Simulation summary

V₂FeGe(100) surface (Ama2)
functional: r²SCAN
specific surface energy: 2.20 J m⁻²